Simulation summary

formula, system, method, remark, stable charge state at the VBM of Al0.25Ga0.75N [e], charge state with the lowest formation energy for E_F at the CBM of Al0.25Ga0.75N [e]
"•N≡Si2Ga dangling bond with an added F, near the interface of Si3N4 on polar-face Al0.25Ga0.75N", "amorphous Si3N4 on Al0.25Ga0.75N(0001) (metal polarity), interface 1, 1.3 Å into the Si3N4", DFT-r2SCAN, one site in one model; shallow levels aren't counted; a lower structure may be missing; the passivant doesn't stay bonded at the defect; the defect moves or rebonds away from this site, -1, -2